Computed values

With DFT-r2SCAN, we obtain for Pb5CdS6 [P-3m1] a ΔHf of -0.69 eV/atom. With r2SCAN-L, we obtain for Y3Sc3C2 [C2] (remark: doubtful: it includes the strain energy of another functional's geometry) a ΔHf of -0.30 eV/atom. With DFT-HSE06, we obtain for Co2NiAg [I4/mmm] (remark: doubtful: it includes the strain energy of another functional's geometry) a ΔHf of 0.16 eV/atom. With MACE-MPA-0 (machine-learned potential), we obtain for double perovskite MgLa2PtO6 a ΔHf of -2.65 eV/atom. Calculations on Y2Sc4P2As3Sb [Cm] with r2SCAN-L (remark: doubtful: it includes the strain energy of another functional's geometry) yield a ΔHf of -1.49 eV/atom. With optB86b-vdW, we obtain for RhPt2Al3 [P4/mmm] (remark: doubtful: it includes the strain energy of another functional's geometry) a ΔHf of -0.96 eV/atom. Calculations on SrCeN2 [R-3m] with DFT-PBEsol yield a ΔHf of -1.26 eV/atom. With DFT-r2SCAN, we obtain for Hf2MoO6 [C2/m] a ΔHf of -3.12 eV/atom. With SevenNet-l3i5+D3(BJ) (machine-learned potential), we obtain for Al2Sn4O11 [P-1] a ΔHf of -1.95 eV/atom. Calculations on RuAgF6 [P-31c] with DFT-HSE06 yield a ΔHf of -1.76 eV/atom. Calculations on Fe5AgPt3Ni [Pmm2] with DFT-HSE06 (remark: doubtful: it includes the strain energy of another functional's geometry) yield a ΔHf of -0.28 eV/atom. With PET-MAD-S 1.6 (machine-learned potential), we obtain for BaLa2Se3 [P-3m1] a ΔHf of -2.30 eV/atom. With DFT-r2SCAN, we obtain for MgVRu2 [P4/mmm] a ΔHf of -0.27 eV/atom. Calculations on V4AuSiC2 [P-6m2] with DFT-PBEsol yield a ΔHf of -0.54 eV/atom. Calculations on VCr2Pd [Ama2] with DFT-r2SCAN (remark: doubtful) yield a ΔHf of 0.13 eV/atom. With DFT-PBEsol, we obtain for Ce2Pt2In [P4/mbm] a ΔHf of -0.95 eV/atom. Calculations on TaNb5Al7 [R3m] with DFT-r2SCAN yield a ΔHf of -0.38 eV/atom. Calculations on Sb6S4Te5 [Cm] with mBEEF (remark: doubtful: it includes the strain energy of another functional's geometry) yield a ΔHf of -0.11 eV/atom. With DFT-HSE06, we obtain for Sr2Cd2P3 [C2/m] a ΔHf of -0.80 eV/atom. Calculations on LaRuGe3 [I4mm] with optB88-vdW (remark: doubtful: it includes the strain energy of another functional's geometry) yield a ΔHf of -0.53 eV/atom. Calculations on CuNi3Sn2Sb [Cm] with SevenNet-l3i5 (machine-learned potential) yield a ΔHf of -0.16 eV/atom. With DFT (LDA), we obtain for In4AlAs2Sb3 [Imm2] (remark: doubtful: it includes the strain energy of another functional's geometry) a ΔHf of -0.15 eV/atom. With DFT (LDA), we obtain for MnTe4 [P4/mcc] (remark: not the ground state) a ΔHf of 0.12 eV/atom. Calculations on ordered Al0.5Ga1.5S3 [Cm] with DFT-r2SCAN yield a ΔHf of -0.91 eV/atom.